{"formula": "polar orthorhombic (Pca21) ZrO2 with uncompensated vacancies on 3.12% of the O sites", "case": "clamped to the polar phase's (111) plane at -2% biaxial strain, in its own lowest orientation, Zr32O62 cell", "xc": "r²SCAN+rVV10", "mean Bader charge on Zr atoms [e]": 2.61, "mean Bader charge on O atoms [e]": -1.35}